Computed values

Ti9B4C7 (R-3m) | r²SCAN | B0: 260 GPa
Sc4Hf11NbN16 (P4/mmm) | DFT-LDA | B0: 289 GPa
Ca2PbZrO6 (P2_1/c) | r²SCAN | B0: 148 GPa
NbO(AsO4) (Cc) | r²SCAN | B0: 57 GPa
KNb3Cl8 (P3m1) | r2SCAN+rVV10 | B0: 28 GPa
Ag3SiO4 (C2/c) | r²SCAN | B0: 97 GPa
Zr3Os2Hg2 (I4/mmm) | r²SCAN | B0: 125 GPa
GdBi18Sb5Se36 (Pm) | r2SCAN+rVV10 | B0: 31 GPa
CsSbO2 (C2/c) | r2SCAN+rVV10 | B0: 28 GPa
Cu3GeNb3O11 (R-3c) | r2SCAN+U | B0: 210 GPa
BN (R3m) | r²SCAN | B0: 392 GPa; vs observed: BN (zinc blende, F-43m): bulk modulus = 400 GPa (300 K, adiabatic, derived from elastic constants)
Mo5ReSbTe7 (P1) | r²SCAN | B0: 39 GPa
ScPO4 (I41/a) | r²SCAN | B0: 188 GPa
ThNi2P2 (P4/nmm) | r²SCAN | B0: 167 GPa
Cu2GaAlTe4 (Pmn2_1) | r²SCAN | B0: 55 GPa
TiTaCo3Ga (P3m1) | r²SCAN | B0: 197 GPa